DFT results

orthorhombic TiGeO4 in C2221 | PBEsol | unit cell dimension a 7.925 Å | unit cell dimension b 7.932 Å | unit-cell parameter c 7.814 Å | crystal density 2.495 g/cm^3 | nearest-neighbor distance averaged over all atoms 1.752 Å
rhombohedral Al7NAs6 in R3 | r²SCAN | unit cell dimension a 10.22 Å | unit-cell parameter c 9.498 Å | crystal density 3.782 g/cm^3 | nearest-neighbor distance averaged over all atoms 2.261 Å